Simulation summary

SeICl (No. 1)
functional: SevenNet-l3i5+D3(BJ) (machine-learned potential)
mean atomic volume: 34.5 Å³/atom

Mo₂Ni (No. 140)
functional: EAM (force field)
minimum optical phonon frequency ω_min at the Γ point (imaginary modes negative): 152.1 cm-1

Ba2YAgO4 (P4/mmm)
functional: DFT (PBEsol)
me*: 1.24 m_0

In2GaNAs2 (Imm2)
functional: DFT (PBEsol)
mean atomic volume: 21.3 Å³/atom

TaAu (No. 129)
functional: DFT (r2SCAN)
density of electronic states g(E) within roughly 0.2 eV on either side of the Fermi level: 1.007 states/eV per atom
average electron speed at the Fermi level: 3.032 10⁵ m/s

ordered K₀.₂₅Rb₀.₇₅AgSe (No. 107)
functional: DFT (PBEsol)
minimum optical phonon frequency ω_min at the Γ point (imaginary modes negative): 30.92 cm-1

ZrVSb (No. 139)
functional: PBEsol+DMFT
calculated energy gap: 0.00 eV

Au2Si (Cmc21)
functional: PET-MAD-S 1.6 (machine-learned potential)
energy relative to the Fm3̄m phase: -11.30 meV per atom

MgPtCu2 (P4/mmm)
functional: TM
mean atomic volume: 13.3 Å³/atom

CuCNSe (No. 160), fixed CuCNS cell
functional: DFT (PBEsol)
minimum optical phonon frequency ω_min at the Γ point (imaginary modes negative): 87.41 cm-1
relative permittivity εr (electronic contribution, averaged over directions): 5.566
long-wavelength index of refraction (isotropic average): 2.359
birefringence (ne − no): 0.521

Y3PdIn2 (P-3m1)
functional: hybrid DFT (HSE06)
E_form: -0.71 eV per atom

Y2SnS (R-3m), on the lattice of Y2GeS
functional: hybrid DFT (HSE06)
minimum optical phonon frequency ω_min at the Γ point (imaginary modes negative): 141.0 cm-1

CaAgCuSi₂ (No. 119), pressurized to 6 GPa
functional: r2SCAN-L
density of electronic states g(E) within roughly 0.2 eV on either side of the Fermi level: 0.271 states/eV per atom

ordered Ta₀.₅Nb₀.₅C (No. 187)
functional: DFT (PBEsol)
density of electronic states g(E) within roughly 0.2 eV on either side of the Fermi level: 0.424 states/eV per atom
average electron speed at the Fermi level: 6.315 10⁵ m/s
direction-averaged Drude plasma frequency: 6.379 eV
bare in-plane plasma frequency ωp,ab: 5.574 eV
unscreened plasma frequency along c: 7.740 eV
mean ρ0 × λ over crystal directions: 8.516 10⁻¹⁶ Ω m²

Zr₄Ag₃In (No. 123)
functional: DFT (PBEsol)
E_form: -0.16 eV per atom

ordered Sn₀.₃Ge₀.₁Si₀.₆ (No. 160), under +2.25% shear between [0001] and [112̄0]
functional: r2SCAN+D3(BJ)-ATM
energy difference ΔE with respect to the unstrained lattice: 1.677 meV per atom
tangential stress: 0.981 GPa